Computed values

yttrium zirconium nitride (YZrN$_{2}$) in R$\bar{3}$m, No. 166; r2SCAN; bulk modulus B$_{0}$ 216 GPa
lanthanum scandium hafnium nitride (LaSc$_{19}$Hf$_{4}$N$_{24}$) in I4/mmm, No. 139; r2SCAN; bulk modulus B$_{0}$ 217 GPa
Li$_{5}$AlH$_{2}$F$_{6}$ in P4$_{3}$32, No. 212; r2SCAN; bulk modulus B$_{0}$ 50 GPa
Mg$_{2}$ZrNi intermetallic in Cmcm, No. 63; r2SCAN; bulk modulus B$_{0}$ 65 GPa
ZrSi2-type TiGe$_{2}$; PBEsol; bulk modulus B$_{0}$ 119 GPa
cadmium selenide (CdSe$_{2}$) in Pnnm, No. 58; r2SCAN+rVV10; bulk modulus B$_{0}$ 59 GPa
Mg3W4O16 in P-1; r2SCAN+U; bulk modulus B$_{0}$ 100 GPa
VCoP in P-62m; r2SCAN; bulk modulus B$_{0}$ 223 GPa
gadolinium silver gallium oxide (Gd$_{8}$AgGa$_{7}$O$_{24}$) in P$\bar{1}$, No. 2; r2SCAN; bulk modulus B$_{0}$ 183 GPa
Sn4As2Se in R-3m; r2SCAN+rVV10; bulk modulus B$_{0}$ 54 GPa
ordered TiTe$_{1.5}$S$_{0.5}$ in P$\bar{3}$m1, No. 164; r2SCAN+rVV10; bulk modulus B$_{0}$ 32 GPa
Ba2CaTeO6 in Fm-3m; r2SCAN; bulk modulus B$_{0}$ 118 GPa
ZnSiN$_{2}$ in P$\bar{4}$m2, No. 115; r2SCAN; bulk modulus B$_{0}$ 223 GPa
Ca$_{3}$Sn$_{2}$As$_{2}$Se$_{2}$ in R$\bar{3}$m, No. 166; r2SCAN+rVV10; bulk modulus B$_{0}$ 44 GPa
neodymium silver chloride (NdAgCl$_{4}$) in P$\bar{1}$, No. 2; r2SCAN+rVV10; bulk modulus B$_{0}$ 28 GPa
yttrium osmium boride (YOsB$_{2}$) in Pnma, No. 62; r2SCAN; bulk modulus B$_{0}$ 215 GPa
BaSrSiO4 in P212121; r2SCAN; bulk modulus B$_{0}$ 87 GPa
neodymium nickel germanide (NdNiGe$_{3}$) in I4mm, No. 107; r2SCAN; bulk modulus B$_{0}$ 101 GPa
titanium aluminum carbide (TiAl$_{4}$C$_{4}$) in P$\bar{3}$m1, No. 164; r2SCAN; bulk modulus B$_{0}$ 188 GPa
MgZnSiO$_{4}$ in R$\bar{3}$, No. 148; r2SCAN; bulk modulus B$_{0}$ 127 GPa
copper sulfide (CuS) in R$\bar{3}$m, No. 166; r2SCAN; bulk modulus B$_{0}$ 50 GPa
strontium tantalum oxide (Sr$_{2}$Ta$_{2}$O$_{7}$) in Cmcm, No. 63; r2SCAN; bulk modulus B$_{0}$ 141 GPa
CdAlBS$_{4}$ in I$\bar{4}$, No. 82; r2SCAN+rVV10; bulk modulus B$_{0}$ 60 GPa
ordered LiSr$_{0.5}$Ca$_{0.5}$Al$_{3}$N$_{4}$ in P4$_{2}$/m, No. 84; r2SCAN; bulk modulus B$_{0}$ 143 GPa
Th$_{2}$Co$_{2}$In intermetallic in P4/mbm, No. 127; r2SCAN; bulk modulus B$_{0}$ 106 GPa
CsZnScSe$_{2}$S in Cmcm, No. 63; r2SCAN; bulk modulus B$_{0}$ 32 GPa
ThPdSn intermetallic in F$\bar{4}$3m, No. 216; r2SCAN; bulk modulus B$_{0}$ 105 GPa
Cu3VTe4 in P-42m; r2SCAN+rVV10; bulk modulus B$_{0}$ 27 GPa
ordered TlIn$_{0.5}$Al$_{0.5}$P$_{2}$ in I$\bar{4}$, No. 82; r2SCAN+rVV10; bulk modulus B$_{0}$ 69 GPa
thallium gallium telluride (TlGaTe$_{2}$) in C2, No. 5; r2SCAN; bulk modulus B$_{0}$ 22 GPa
SrAgTeF in P4/nmm, No. 129; r2SCAN+rVV10; bulk modulus B$_{0}$ 55 GPa
Yb$_{3}$AsN in Pnma, No. 62; r2SCAN; bulk modulus B$_{0}$ 74 GPa